Relaxed structures from a DFT study of In on Al's site near the interface of Al2O3 on As-terminated In0.5Ga0.5As(001)

They can include metastable forms and reference structures, such as a clean host or a free molecule. Learned potentials proposed many of the starting structures, and made any amorphous part.

A periodic cell (Al115As112Ga48H8In49O162), relaxed in HSE06:
494
Lattice="11.849 11.7451 0 -11.849 11.7451 0 -0.5169 -0.4714 31.2563" pbc="T T T"
As 4.196 4.742 0.238
As 0.916 12.436 0.214
As -3.832 13.808 0.221
As 7.999 13.809 0.22
As 4.162 16.469 0.224
As -3.717 7.798 0.299
As -10.966 12.415 0.262
As -3.714 19.501 0.278
H 5.29 5.781 0.429
As -1.177 16.583 0.419
H 5.255 17.514 0.397
As -1.226 4.825 0.477
As 0.695 18.242 0.528
As 0.655 6.495 0.573
As 3.444 9.323 0.637
As 9.626 9.708 0.642
As -8.432 9.319 0.68
As -2.214 9.722 0.668
In -0.027 14.481 1.546
In -0.049 2.728 1.582
In -6.078 8.745 1.565
In 5.78 8.734 1.554
Ga -9.21 11.461 1.643
Ga 2.661 11.464 1.603
In 5.769 14.68 1.645
Ga 8.531 11.764 1.733
In -6.085 14.665 1.662
Ga -3.294 11.759 1.776
Ga 2.641 5.721 1.927
Ga -2.859 5.949 1.91
In -0.141 8.619 1.921
Ga 2.644 17.46 1.928
Ga -2.829 17.677 1.876
In -0.133 20.36 1.882
As -7.723 13.062 3.002
As 4.136 13.065 2.985
As -4.474 4.41 3.126
As -1.74 13.146 3.124
As 10.082 13.129 3.128
As -4.453 16.145 3.109
As 4.198 7.202 3.194
As -4.599 10.184 3.208
As 7.256 10.181 3.191
As 4.198 18.943 3.199
As 1.428 4.101 3.294
As 1.411 10.14 3.319
As 1.427 15.841 3.29
As 1.389 21.869 3.336
As -1.712 7.309 3.538
As -1.697 19.045 3.51
In -6.194 11.673 4.638
In 5.66 11.67 4.622
Ga -3.145 14.578 4.595
Ga 8.693 14.578 4.595
In 5.726 5.713 4.682
Ga 2.813 8.64 4.697
In -0.25 11.62 4.676
In 11.581 11.618 4.679
Ga -8.99 14.464 4.686
Ga 2.866 14.46 4.675
In 5.717 17.463 4.702
Ga 2.808 20.377 4.699
In -0.123 5.639 4.76
Ga -3.207 8.765 4.789
Ga 8.649 8.756 4.762
In -0.12 17.385 4.751
As -7.715 10.163 6.143
As 4.141 10.167 6.139
As -10.424 13.029 6.125
As 1.434 13.033 6.126
As -4.526 13.103 6.077
As 7.316 13.1 6.079
As -1.816 4.241 6.16
As 4.182 4.21 6.159
As -4.567 7.225 6.17
As 1.449 7.175 6.167
As -1.805 10.195 6.208
As 10.035 10.183 6.206
As -1.809 15.989 6.156
As 4.176 15.95 6.165
As 1.448 18.912 6.17
As -4.56 18.966 6.152
In -0.167 2.777 7.584
Ga 2.798 5.7 7.605
Ga -3.17 5.756 7.613
In -6.132 8.707 7.64
In -0.183 8.659 7.606
In 5.724 8.703 7.627
Ga -9.085 11.586 7.636
Ga 2.771 11.588 7.637
Ga -3.178 11.665 7.613
Ga 8.666 11.658 7.61
In -6.079 14.519 7.638
In -0.162 14.525 7.581
In 5.767 14.517 7.644
Ga 2.794 17.439 7.61
Ga -3.168 17.502 7.604
In -0.184 20.399 7.602
As -4.523 4.288 9.095
As 1.408 4.26 9.061
As -1.8 7.215 9.084
As 4.14 7.186 9.055
As -10.447 10.117 9.092
As 1.406 10.121 9.094
As -4.52 10.181 9.082
As 7.328 10.174 9.081
As -7.699 13.059 9.094
As -1.778 13.094 9.057
As 4.15 13.059 9.103
As 10.066 13.086 9.059
As -4.517 16.034 9.086
As 1.407 16.002 9.068
As 4.133 18.928 9.061
As -1.801 18.957 9.081
In -0.199 -0.136 10.53
Ga -3.125 2.819 10.521
Ga 2.781 2.807 10.532
In -0.221 5.704 10.526
Ga 2.771 8.617 10.536
In -0.193 11.62 10.528
Ga -3.124 14.569 10.517
Ga 2.779 14.552 10.542
In -0.224 17.448 10.527
Ga 2.764 20.361 10.54
In 5.705 5.736 10.553
Ga -3.159 8.713 10.557
Ga 8.691 8.708 10.556
In -6.097 11.616 10.589
In 5.756 11.612 10.591
In 5.698 17.483 10.563
As 1.375 1.379 11.972
As -1.769 4.219 12.032
As 4.134 4.252 12.042
As -4.557 7.228 11.995
As 1.37 7.155 11.986
As -7.673 10.06 11.974
As 4.18 10.059 11.974
As -1.772 10.183 12.023
As 10.074 10.171 12.031
As 1.376 13.126 11.987
As 7.363 13.145 12.01
As -4.49 13.153 12.003
As -1.766 15.959 12.035
As 1.359 18.903 11.992
As -4.548 18.96 11.992
As 4.128 15.997 12.055
Ga -9.066 11.591 13.289
Ga 2.795 11.595 13.297
Ga -3.201 5.709 13.39
Ga -3.194 17.446 13.394
Ga 2.682 5.669 13.481
In -0.182 8.664 13.454
Ga -3.095 11.736 13.465
Ga 8.757 11.725 13.478
In -6.058 14.589 13.538
In 5.797 14.587 13.541
Ga 2.67 17.42 13.485
In -0.198 20.393 13.475
In -0.166 2.796 13.577
In 5.743 8.636 13.555
In -6.107 8.654 13.57
In -0.168 14.545 13.592
As -1.881 7.174 14.811
As -10.446 10.246 14.785
As 1.431 10.232 14.786
As -7.716 13 14.77
As 4.149 12.996 14.78
As -1.881 18.886 14.849
As 4.008 7.144 14.916
As 7.395 10.247 14.856
As -4.452 10.282 14.866
As 3.994 18.899 14.915
As -4.539 4.418 15.04
As -4.54 16.163 15.042
As -1.72 1.351 15.119
As 1.4 4.234 15.114
As -1.724 13.087 15.126
As 1.389 15.989 15.135
Ga -3.066 8.793 16.27
Ga 8.762 8.767 16.281
Ga -9.02 8.893 16.265
Ga 2.853 8.876 16.284
In 5.624 11.516 16.334
In -6.233 11.555 16.339
In -0.303 5.824 16.381
Ga -9.062 14.25 16.419
Ga 2.798 14.269 16.412
Ga -3.153 14.672 16.45
Ga -3.132 2.946 16.461
In 5.499 5.731 16.54
In 5.508 17.498 16.528
In -0.315 17.552 16.456
In -11.949 11.518 16.57
In -0.082 11.505 16.555
As -5.286 8.018 17.467
As 0.735 7.998 17.464
As 6.579 7.966 17.517
As 0.707 19.767 17.486
As 2.126 12.282 17.733
As 7.323 13.063 17.705
As -7.264 15.281 17.709
As 4.583 15.31 17.72
As -7.186 9.626 17.838
H 8.454 12.038 17.752
H -3.451 12.089 17.767
As -9.73 12.261 17.763
As -4.563 13.128 17.763
As -1.21 9.478 17.87
As 4.699 9.592 17.865
As -1.254 21.235 17.875
As -1.828 4.582 18.139
As -1.828 16.246 18.228
H 1.022 7.666 18.912
H 1.016 19.467 18.94
Al 3.055 3.986 19.419
Al 3.035 15.713 19.427
O -4.986 5.977 19.729
O 0.018 2.133 19.844
Al -0.126 3.914 19.825
O 1.48 4.742 19.769
Al -3.212 5.825 19.781
O -2.231 11.498 19.761
O 1.432 16.439 19.778
O -4.947 17.62 19.814
Al 6.953 7.847 19.911
Al -4.962 7.888 19.867
O -0.01 13.743 19.884
Al -0.136 15.531 19.871
Al -3.202 17.396 19.931
Al 1.558 12.804 20.007
Al -10.339 12.896 20.003
Al 7.447 13.471 20.101
O -2.709 2.268 20.174
O -4.939 9.645 20.184
O 7.025 9.619 20.225
O 9.856 11.365 20.176
Al -4.447 13.498 20.19
O -3.089 7.568 20.347
O 4.577 12.069 20.338
O -7.368 12.083 20.433
Al -1.462 12.864 20.393
O -3.047 19.158 20.389
O 3.89 5.202 20.498
Al -3.532 10.669 20.484
O -2.771 14.093 20.504
O -9.095 14.24 20.518
O 2.773 14.205 20.5
O 3.833 16.945 20.546
Al -1.28 1.111 20.566
Al 8.413 10.649 20.701
Al -6.23 10.833 20.677
Al 5.709 10.826 20.655
O 6.08 14.488 20.687
Al -6.356 5.784 20.812
Al 4.481 13.68 20.781
O -5.821 14.485 20.809
Al 5.515 5.747 20.869
Al -7.436 13.691 20.88
O -4.716 11.916 20.961
O 7.206 11.924 20.971
Al 2.24 5.895 21.063
O -6.411 7.542 21.069
O 5.521 7.51 21.129
Al 2.154 17.613 21.053
O 1.037 11.652 21.223
O -11.105 11.801 21.221
O -3.061 4.94 21.298
O 2.682 7.601 21.367
O 2.618 19.306 21.426
O -0.753 4.081 21.508
Al -2.393 3.277 21.593
O -0.642 15.562 21.626
O -3.062 16.627 21.56
O 0.385 18.134 21.641
O 0.516 6.325 21.682
Al -2.087 8.254 21.708
Al -2.058 19.854 21.686
O -0.344 8.833 21.821
O -2.739 9.921 21.901
O -0.402 20.601 21.865
Al -7.697 8.318 22.032
Al 4.189 8.345 22.016
Al -2.492 15.003 22.046
O 9 9.661 22.071
O -7.105 10.034 22.069
O 4.82 10.046 22.054
O -1.375 12.644 22.215
O -1.479 1.68 22.271
O -5.545 5.154 22.301
Al 0.627 10.371 22.282
Al 0.497 22.192 22.282
Al 1.099 7.848 22.367
O 7.935 14.586 22.436
Al 6.201 15.093 22.417
O -5.577 16.827 22.391
Al 1.06 19.642 22.381
O 4.401 14.465 22.474
Al -5.69 15.023 22.539
O 2.048 16.586 22.542
O 2.308 4.997 22.611
O -7.551 14.416 22.602
Al 0.379 4.852 22.698
Al -3.798 5.638 22.716
O -4.038 14.262 22.719
Al 0.237 16.717 22.668
O -2.798 7.121 22.947
Al 2.787 15.058 22.89
Al -3.908 17.476 22.867
Al 2.689 3.375 22.987
O 1.926 9.443 22.975
O -10.015 9.511 22.975
Al -2.053 11.126 22.977
O -2.712 18.827 23.049
O 0.944 3.106 23.153
Al -0.353 13.679 23.279
O 1.293 14.265 23.293
Al -0.453 2.135 23.588
Al 9.626 10.235 23.58
Al -7.037 10.983 23.628
Al 4.874 11.041 23.595
O -7.804 7.743 23.739
O 4.074 7.741 23.719
O -0.503 10.735 23.701
O -5.937 12.523 23.746
O 5.972 12.555 23.663
O -1.693 14.757 23.71
O -0.576 22.506 23.746
O -3.329 11.631 24.042
Al -4.313 13.117 24.035
In 7.931 13.344 23.996
O 1.208 7.426 24.105
O 1.17 19.177 24.103
O 8.624 11.465 24.249
O -8.268 12.274 24.246
O 3.635 12.3 24.167
O -3.429 4.831 24.285
O 6.151 15.047 24.256
O -0.379 16.954 24.345
O -0.36 5.193 24.364
O -5.691 10.013 24.388
O -5.794 14.98 24.356
O -3.485 16.55 24.369
Al 2.545 8.648 24.544
O 6.112 10.024 24.455
Al -7.176 13.684 24.514
Al 4.776 13.72 24.456
O -4.891 18.49 24.484
O 0.644 1.188 24.596
O -4.908 6.748 24.606
Al -9.331 8.672 24.565
O -1.69 2.682 24.729
Al -3.179 7.396 24.702
O 3.233 15.022 24.674
O 3.087 3.206 24.791
O -2.875 9.068 24.799
O 8.911 9.118 24.781
O 3.754 9.985 24.848
Al -3.167 19.129 24.777
Al -6.634 7.135 24.905
Al 5.228 7.111 24.858
O -8.062 9.97 24.861
O 0.075 13.058 24.884
Al -1.85 16.042 24.95
Al -5.185 4.863 25.049
Al -4.057 10.253 24.965
Al -5.2 16.524 25.091
Al 7.656 10.315 25.15
Al 1.564 14.076 25.228
Al -1.895 4.684 25.274
O 4.953 5.424 25.326
Al 0.746 6.258 25.317
Al -0.127 11.401 25.303
Al -11.852 11.491 25.277
O 4.93 17.191 25.311
Al 0.734 17.997 25.345
Al 1.651 2.266 25.556
Al 3.04 11.45 25.672
Al -8.768 11.397 25.768
O -3.916 13.403 25.784
Al 3.522 4.581 25.933
O -2.188 6.575 25.916
O -10.456 10.662 25.885
O 1.356 10.673 25.854
Al 3.484 16.342 25.869
O 2.308 5.775 25.999
Al -6.473 9.831 26.015
Al 5.24 9.801 26.039
O 2.336 17.613 25.974
O 8.018 13.445 26.052
O -2.264 18.511 26.078
O 5.228 8.047 26.344
O 2.258 8.374 26.309
O 2.491 13.007 26.321
O -6.879 13.738 26.325
O 5.024 13.779 26.28
O 0.958 15.295 26.285
O 2.244 20.159 26.327
O -6.602 8.102 26.385
O -1.461 11.801 26.445
O 10.638 12.1 26.429
Al -2.107 2.054 26.505
O 0.792 3.334 26.544
O -1.975 15.172 26.477
O -4.713 10.191 26.604
O -9.302 12.901 26.562
Al -2.301 13.394 26.614
O -5.017 4.258 26.714
O 7.014 10.078 26.723
Al -5.244 14.139 26.726
O -5.005 15.908 26.728
O -2.074 3.873 26.818
Al 6.636 14.223 26.776
O 0.246 6.775 26.939
O -7.37 11.044 26.94
O 4.402 11.102 26.908
O 0.245 18.572 26.949
O -0.709 9.218 27.23
O -0.741 21.08 27.203
Al -1.394 7.529 27.298
Al 1.138 9.488 27.299
Al -1.363 19.37 27.349
Al 1.116 21.273 27.335
O 3.484 3.803 27.545
Al 2.105 6.936 27.508
O 3.436 15.574 27.496
Al 2.102 18.721 27.505
Al 3.547 13.758 27.551
Al -8.266 13.737 27.72
Al -1.15 10.812 27.938
Al 10.717 10.998 27.87
Al 1.132 15.347 28.006
Al -6.696 7.621 28.11
Al 5.192 7.594 28.081
Al 1.078 3.557 28.228
O 3.835 6.477 28.246
O -3.234 8.335 28.191
Al -4.041 9.911 28.208
Al 7.768 9.988 28.318
O 0.539 11.073 28.337
Al -2.137 15.415 28.333
Al -5.065 16.614 28.344
O 3.797 18.257 28.263
O -3.272 20.172 28.342
O -2.353 1.989 28.408
Al -5.117 4.913 28.356
O 6.616 6.607 28.446
O -11.298 11.11 28.377
O -2.426 13.623 28.383
O -4.882 13.727 28.373
O -5.275 6.656 28.491
O 6.962 13.904 28.457
Al -2.164 3.776 28.602
O 9.106 11.159 28.561
O 1.805 8.437 28.651
O -2.728 11.045 28.671
Al -7.023 11.131 28.711
Al 4.816 11.226 28.666
O 1.89 13.829 28.661
O -0.478 15.801 28.716
O 1.658 17.028 28.717
O 1.769 20.203 28.67
O 1.962 2.107 28.848
O 1.678 5.289 28.755
O 4.731 9.138 28.809
O -3.366 16.635 28.781
O -1.493 6.679 28.893
O -7.149 9.141 28.887
O 4.526 13.083 28.899
O -1.478 18.479 28.916
O -0.457 4.055 28.983
Al 3.626 4.873 29.032
O -3.478 4.951 28.977
O -5.198 11.054 29.017
O 6.62 11.185 29.023
O -7.268 13.011 28.998
Al 3.598 16.625 28.999
Al 8.112 12.641 29.084
Al -3.39 6.829 29.185
O 3.045 11.046 29.24
Al -3.818 12.468 29.17
O -6.366 15.81 29.211
O 5.391 15.874 29.191
Al -3.357 18.579 29.151
O -8.809 11.033 29.271
Al -0.049 5.737 29.437
Al -10.249 12.149 29.431
Al 1.59 12.162 29.352
Al -0.08 17.43 29.385
Al -8.815 9.273 29.633
Al 3.08 9.28 29.586
Al -6.048 14.081 29.697
Al 5.707 14.136 29.697
H -2.318 9.472 30.494
H -2.329 21.205 30.466

A periodic cell (Al115As112Ga48H8In49O162, charge -1, net moment 1 μB), relaxed in HSE06:
494
Lattice="11.849 11.7451 0 -11.849 11.7451 0 -0.5169 -0.4714 31.2563" pbc="T T T"
As 4.152 4.726 0.196
As -10.903 12.476 0.236
As 0.925 12.47 0.234
As -3.906 13.806 0.241
As 4.146 16.451 0.217
As -3.751 7.694 0.252
As 7.952 13.762 0.304
As -3.739 19.447 0.308
As -1.197 4.824 0.376
H 5.253 5.76 0.383
As 0.659 6.494 0.448
As -1.202 16.584 0.426
H 5.257 17.473 0.408
As 0.669 18.241 0.526
As -8.375 9.344 0.627
As 3.461 9.35 0.641
As -2.27 9.655 0.625
As 9.588 9.662 0.679
In -6.054 8.699 1.543
In -0.049 2.751 1.558
In 5.787 8.706 1.557
Ga -9.176 11.467 1.61
Ga 2.655 11.471 1.616
In -0.052 14.493 1.567
Ga -3.327 11.727 1.739
In -6.122 14.691 1.663
In 5.74 14.662 1.685
Ga 8.516 11.723 1.784
Ga 2.615 5.724 1.88
Ga -2.846 5.912 1.855
In -0.158 8.594 1.856
Ga 2.627 17.454 1.924
Ga -2.847 17.663 1.906
In -0.154 20.349 1.903
As -7.722 13.064 3.009
As 4.116 13.056 3.02
As -4.466 4.398 3.118
As -1.768 13.122 3.105
As 10.096 13.123 3.116
As -4.474 16.141 3.126
As 4.178 7.191 3.175
As -4.606 10.161 3.201
As 7.235 10.155 3.226
As 4.194 18.936 3.185
As 1.417 4.118 3.28
As 1.381 10.119 3.29
As 1.416 15.846 3.302
As 1.404 21.873 3.303
As -1.707 7.278 3.496
As -1.703 19.029 3.537
In -6.186 11.665 4.636
In 5.655 11.665 4.649
Ga -3.158 14.564 4.593
Ga 8.699 14.567 4.59
In 5.711 5.725 4.687
Ga 2.798 8.637 4.679
In -0.26 11.612 4.66
In 11.602 11.618 4.669
Ga -8.996 14.476 4.676
Ga 2.854 14.464 4.694
In 5.724 17.463 4.693
Ga 2.809 20.38 4.687
In -0.126 5.644 4.763
Ga -3.193 8.746 4.763
Ga 8.649 8.75 4.785
In -0.121 17.383 4.78
As -7.715 10.161 6.14
As 4.124 10.157 6.141
As -10.422 13.039 6.124
As 1.421 13.024 6.127
As -4.529 13.097 6.087
As 7.322 13.101 6.086
As -1.815 4.236 6.159
As 4.174 4.215 6.161
As -4.557 7.222 6.164
As 1.449 7.177 6.169
As 7.28 7.222 6.167
As -1.804 10.183 6.2
As 10.047 10.191 6.205
As -1.82 15.976 6.162
As 4.181 15.955 6.168
As 1.454 18.922 6.177
In -0.167 2.78 7.593
Ga 2.797 5.706 7.615
Ga -3.166 5.753 7.617
In -6.124 8.707 7.636
In -0.177 8.661 7.613
In 5.718 8.71 7.641
Ga -9.082 11.593 7.635
Ga 2.766 11.586 7.645
Ga -3.171 11.657 7.615
Ga 8.675 11.661 7.619
In -6.081 14.527 7.643
In -0.165 14.521 7.591
Ga 2.802 17.448 7.618
Ga -3.173 17.501 7.613
In -0.18 20.408 7.613
In 5.773 14.52 7.652
As -4.516 4.289 9.105
As 1.407 4.266 9.07
As -1.792 7.213 9.089
As 4.14 7.191 9.07
As -10.446 10.132 9.101
As 1.41 10.12 9.109
As -4.516 10.18 9.085
As 7.33 10.182 9.089
As -7.699 13.065 9.097
As -1.774 13.087 9.07
As 4.155 13.056 9.107
As 10.071 13.09 9.072
As -4.524 16.043 9.1
As 1.408 16.006 9.069
As 4.143 18.935 9.069
As -1.803 18.964 9.085
Ga -3.121 2.822 10.542
Ga 2.781 2.812 10.541
In -0.213 5.71 10.549
Ga -3.12 14.576 10.522
Ga 2.786 14.556 10.545
In -0.221 17.458 10.532
Ga 2.773 20.377 10.543
In -0.197 -0.127 10.556
In 5.711 5.758 10.581
Ga 2.78 8.624 10.563
Ga -3.149 8.716 10.562
Ga 8.694 8.72 10.571
In -6.089 11.626 10.591
In -0.182 11.621 10.55
In 5.764 11.62 10.613
In 5.707 17.487 10.577
As 1.376 1.394 11.994
As 4.138 4.255 12.048
As -4.54 7.232 12
As 1.376 7.165 12.012
As -7.663 10.076 11.978
As 4.195 10.062 12.004
As -1.767 10.183 12.037
As 1.396 13.127 11.998
As -4.481 13.16 12.007
As 7.37 13.151 12.034
As -1.769 15.975 12.04
As 1.361 18.922 11.989
As -4.548 18.993 12.023
As -1.761 4.222 12.053
As 10.071 10.182 12.056
As 4.136 15.997 12.06
Ga -9.051 11.61 13.302
Ga 2.817 11.603 13.331
Ga -3.194 5.715 13.411
Ga -3.184 17.476 13.413
Ga 2.696 5.671 13.497
In -0.18 8.671 13.489
Ga -3.085 11.747 13.479
Ga 8.759 11.737 13.525
In -6.038 14.607 13.543
Ga 2.677 17.437 13.475
In -0.185 20.41 13.495
In -0.172 2.797 13.618
In -6.085 8.671 13.566
In 5.77 8.68 13.626
In -0.165 14.549 13.583
In 5.796 14.589 13.569
As -1.87 7.166 14.847
As -10.427 10.264 14.799
As 1.425 10.256 14.808
As -7.692 13.023 14.774
As 4.165 12.997 14.828
As 4.035 7.127 14.934
As -4.439 10.291 14.877
As -1.868 18.908 14.873
As 4.018 18.913 14.888
As 7.392 10.316 14.955
As 1.395 4.258 15.138
As -4.543 4.436 15.053
As -1.716 13.109 15.129
As 1.381 16.012 15.108
As -4.531 16.183 15.058
As -1.721 1.36 15.174
Ga -8.989 8.887 16.249
Ga -3.059 8.798 16.291
Ga 8.807 8.811 16.321
Ga 2.868 8.877 16.256
In -6.216 11.574 16.353
Ga -9.05 14.285 16.409
Ga 2.797 14.338 16.398
Ga -3.168 2.96 16.5
In -0.312 5.825 16.46
In 5.637 11.615 16.508
Ga -3.131 14.706 16.468
In -0.309 17.544 16.471
In 5.484 17.509 16.538
In 5.543 5.755 16.597
In -11.914 11.524 16.614
In -0.082 11.545 16.591
As -5.276 8.011 17.469
As 0.748 8.017 17.473
As 6.597 8.015 17.548
As 0.781 19.729 17.458
H -3.408 12.098 17.73
As -9.67 12.308 17.75
As 2.114 12.366 17.748
As -7.254 15.273 17.748
As 4.601 15.314 17.693
As -7.165 9.63 17.829
As -4.518 13.133 17.756
As -1.201 9.495 17.89
As 4.665 9.576 17.857
H 8.451 12.204 17.909
As 7.312 13.214 17.888
As -1.16 21.21 17.919
As -1.836 4.557 18.214
As -1.821 16.279 18.27
H 1.052 7.707 18.924
H 1.119 19.431 18.904
Al 3.029 3.959 19.425
Al 3.132 15.572 19.51
O 1.423 4.662 19.713
O 9.726 11.407 19.709
O -2.254 11.541 19.744
Al -0.147 3.721 19.81
O -4.945 5.954 19.784
O 1.495 16.295 19.778
O -4.943 17.643 19.797
O 0.065 1.943 19.882
Al -3.181 5.81 19.929
Al -4.936 7.905 19.86
O 4.537 11.995 19.875
Al -0.119 15.467 19.866
Al 6.895 7.944 19.959
O 0.008 13.68 19.991
Al -3.204 17.505 19.985
Al 1.569 12.743 20.063
Al -10.231 12.769 20.052
O -4.912 9.669 20.169
Al -4.381 13.519 20.182
O 6.886 9.764 20.332
O -7.319 12.127 20.302
Al 7.507 13.765 20.334
Al -1.395 1.032 20.434
O -2.556 2.413 20.393
O -3.078 7.579 20.358
O -3.112 19.287 20.433
Al -3.522 10.711 20.52
Al -1.462 12.824 20.516
O -2.718 14.118 20.526
O 3.829 5.161 20.558
Al 8.39 10.75 20.558
Al -6.222 10.854 20.627
O 3.853 16.883 20.581
O 2.799 14.096 20.748
O -9.085 14.256 20.655
O 5.851 14.487 20.698
O -5.744 14.575 20.707
Al 5.512 5.704 20.83
Al -6.368 5.815 20.808
Al 5.408 10.788 20.757
Al -7.334 13.734 20.758
Al 2.086 5.808 21.021
O -6.419 7.574 21.009
O -4.726 11.952 20.957
Al 4.55 13.285 21.032
Al 2.156 17.552 21.022
O 5.459 7.463 21.085
O 7.531 12.161 21.1
O -10.598 11.56 21.233
O 1.18 11.574 21.293
O 2.565 7.469 21.405
O 2.648 19.241 21.4
O -0.648 3.882 21.532
O -3.018 5.096 21.558
O 0.346 6.367 21.6
O -0.687 15.604 21.591
O -3.063 16.778 21.637
O 0.406 18.126 21.555
Al -2.036 8.283 21.656
Al -2.038 20.016 21.691
O -0.331 20.619 21.845
Al -2.438 3.43 21.873
O -0.337 8.884 21.855
O -2.724 9.917 21.883
Al 4.087 8.127 22.005
Al -7.708 8.331 21.998
O 4.513 9.804 22.003
O 9.107 9.882 21.952
O -7.113 10.055 22.012
Al -2.506 15.112 22.015
O -1.175 0.72 22.163
O 5.298 12.036 22.199
O 7.716 14.585 22.204
O -5.621 5.236 22.343
O -1.345 12.504 22.287
Al 0.615 22.163 22.338
Al 1.023 7.808 22.418
Al 0.621 10.376 22.377
Al 6.037 15.206 22.391
O -5.589 16.885 22.4
Al 1.087 19.592 22.36
O 1.98 4.755 22.487
O -7.424 14.411 22.498
Al -5.663 15.091 22.466
O 1.963 16.465 22.476
Al 0.181 4.971 22.636
O -4.045 14.331 22.649
O 4.334 14.411 22.628
Al 2.634 14.867 22.565
Al 0.182 16.756 22.613
Al 2.705 3.185 22.691
Al -3.921 5.919 22.906
O -2.584 7.214 22.982
O -9.941 9.387 23.014
Al -3.928 17.69 22.952
O 1.845 9.346 23.09
O -2.649 19.023 23.065
Al -2.125 10.866 23.245
In 7.197 12.742 23.157
Al -0.455 1.823 23.282
O 1.231 2.434 23.284
O 1.261 14.101 23.329
Al 9.694 10.626 23.428
Al -0.445 13.6 23.354
O -1.795 2.974 23.535
Al 4.644 10.915 23.458
Al -7.06 10.988 23.577
O 4.042 7.629 23.735
O -7.726 7.716 23.707
O -5.957 12.509 23.746
O -1.749 14.769 23.674
O -0.442 10.769 23.834
O -0.437 22.396 23.854
O -3.385 11.8 24.019
Al -4.382 13.256 24.015
O 1.194 7.203 24.104
O -8.309 12.262 24.112
O 1.259 19.001 24.054
O -4.754 7.085 24.21
O 8.797 11.915 24.153
O 6.042 14.957 24.22
O -0.452 5.089 24.323
O 7.01 7.068 24.271
O 3.795 12.315 24.256
O -5.722 14.902 24.315
O -0.414 16.932 24.303
O -3.549 4.848 24.366
O -5.726 10.033 24.374
Al -7.219 13.696 24.424
O -3.536 16.634 24.4
Al -9.274 8.558 24.538
O -2.811 9.479 24.519
O 6.16 10.616 24.473
Al 4.545 13.923 24.521
O 3.218 3.293 24.592
Al -3.06 7.754 24.612
Al 2.542 8.52 24.562
O 8.861 9.563 24.689
O 3.16 15.114 24.721
Al -3.184 19.572 24.712
Al -1.944 4.151 24.83
Al 5.314 7.123 24.819
Al -6.436 7.168 24.781
O 3.765 9.945 24.805
O -8.096 9.967 24.841
Al -1.893 16.053 24.898
O -0.03 1.39 24.969
Al -4.152 10.483 24.964
Al -5.151 4.545 25.125
O -0.06 13.196 25.051
Al -5.167 16.379 25.11
Al 1.517 2.391 25.159
Al 1.521 14.194 25.233
O 5.095 5.434 25.299
Al 0.801 5.961 25.347
Al 7.773 10.935 25.32
Al 0.832 17.813 25.314
Al -11.962 11.462 25.392
Al -0.11 11.498 25.412
O 5.171 17.221 25.358
Al -8.834 11.452 25.661
Al 3.074 11.467 25.698
Al 3.571 4.583 25.806
O -3.948 13.423 25.811
O 2.487 5.903 25.949
O 1.383 10.776 25.941
Al 3.614 16.403 25.872
O -2.309 7.043 25.966
Al -6.544 9.845 25.985
Al 5.349 9.905 25.959
O -10.487 10.756 25.965
O 2.487 17.675 25.959
O -2.354 18.799 25.997
O 0.996 3.726 26.183
O -6.519 8.089 26.301
O 5.261 8.122 26.275
O 2.185 8.439 26.306
O 7.797 12.715 26.291
O -9.397 13.065 26.252
O 2.457 13.069 26.277
O -6.913 13.736 26.255
O 4.94 13.774 26.303
O 0.937 15.476 26.258
O 2.203 20.183 26.295
O -2.103 3.259 26.365
O 10.399 11.713 26.542
O -1.523 11.79 26.488
O -1.998 15.22 26.452
O -4.755 10.267 26.596
Al -2.313 13.424 26.593
O 7.05 10.074 26.697
Al 9.461 13.226 26.681
O 6.91 15.641 26.72
Al 6.578 13.867 26.846
Al -5.295 14.085 26.757
O -5.016 15.843 26.753
O 0.293 6.657 26.922
O -7.443 11.118 26.868
O 4.407 11.101 26.899
O 0.287 18.439 26.881
Al -1.245 7.542 27.219
Al -1.258 19.268 27.25
O -0.701 9.243 27.272
Al 1.136 9.572 27.339
O -0.688 20.952 27.319
Al 1.143 21.292 27.347
O 3.471 3.842 27.453
Al 2.14 6.992 27.457
Al -8.36 13.771 27.518
O 3.457 15.614 27.495
Al 2.143 18.739 27.471
Al 3.479 13.796 27.559
Al 1.12 3.647 27.937
Al -6.608 7.583 28.024
Al 5.194 7.635 28.021
Al -1.233 10.818 27.985
Al 1.11 15.422 27.99
Al 10.647 10.763 28.054
Al -2.173 3.638 28.242
O 3.822 6.536 28.242
Al -5.077 4.724 28.297
O -5.252 6.476 28.335
Al -4.195 10.023 28.265
Al 7.667 9.984 28.348
Al -2.161 15.458 28.306
Al -5.104 16.606 28.337
O 3.838 18.273 28.251
O -2.451 1.886 28.435
O 6.577 6.593 28.396
O -3.565 8.454 28.43
O -11.36 11.073 28.426
O 0.456 11.124 28.375
O -2.477 13.681 28.364
O -4.957 13.774 28.423
O 8.409 8.461 28.527
O 1.832 2.106 28.588
O -0.517 4.097 28.568
O 1.781 8.453 28.646
Al -7.096 11.233 28.63
O 6.899 13.842 28.565
O 1.837 13.871 28.62
O 1.81 20.185 28.649
O -3.373 4.856 28.712
O 1.675 5.26 28.702
O -2.814 11.107 28.708
O 9.047 11.088 28.743
Al 4.745 11.207 28.66
O -0.499 15.832 28.708
O 1.666 17.056 28.727
O -1.548 6.755 28.799
O -7.108 9.132 28.761
O 4.706 9.159 28.798
O -3.401 16.652 28.777
O -1.502 18.468 28.839
O -7.406 13.092 28.887
O 4.447 13.081 28.905
Al 3.597 4.896 28.963
Al -3.452 6.812 29.039
O -5.314 11.196 29.011
O 6.54 11.199 29.04
Al 3.619 16.654 29.001
Al -3.401 18.576 29.136
O -8.842 11.027 29.193
O 2.969 11.036 29.194
Al 7.991 12.544 29.231
Al -3.856 12.555 29.192
O -6.438 15.848 29.193
O 5.396 15.852 29.211
Al -0.121 5.712 29.279
Al -10.282 12.182 29.354
Al 1.542 12.199 29.353
Al -0.091 17.457 29.38
Al -8.746 9.258 29.569
Al 3.057 9.272 29.587
Al -6.191 14.108 29.683
Al 5.612 14.12 29.762
H -2.386 9.4 30.449
H -2.38 21.153 30.503
